First-principles data

1. CoNiGe2 [Pmn21], (010) face, 5.3 Å thin film: r2SCAN meta-GGA work function 4.75 eV
2. trigonal Te [P3221], (10-11) face, 14.8 Å thin film: revPBE work function 4.45 eV; vs experiment: Te (hexagonal, P3121): work function = 4.95 eV
3. Nb2VCN2 [I4/mmm], (001) surface, 20.0 Å film: DFT (PBE) work function 3.04 eV
4. MnP-type ZrTe, (010) face, 7.5 Å thin film: DFT-LDA work function 4.08 eV
5. PbGe3 [P3m1], (11-20) face, 6.3 Å thin film: DFT (PBEsol) work function 4.78 eV
6. SnMgTiTe4 [R3m], sheet, 2 layers: rVV10 (remark: doubtful) work function 5.01 eV
7. Li2AgIn [F-43m], (110) face, 6.9 Å thin film: r2SCAN meta-GGA work function 3.78 eV
8. monoclinic CoGe, (100) face, 11.4 Å thin film: DFT (PBEsol) work function 4.57 eV